## the reactant complex of the gas-phase protolysis Ta(CH3)3Cl2 + PH3 → Ta(CH3)3(PH2)Cl + HCl, singlet
ωB97X-D3(BJ) results
r_Ta–Cl (bond cleaved in the reaction): 2.38 Å
Mayer bond order (MBO) of the Ta–Cl bond cleaved during the reaction: 1.02
r_H–P (bond cleaved in the reaction): 1.41 Å
Mayer bond order (MBO) of the H–P bond cleaved during the reaction: 0.96
Ta-P bond distance (bond that forms during the reaction): 2.60 Å
Ta-P Mayer bond order (bond formed by the reaction): 0.65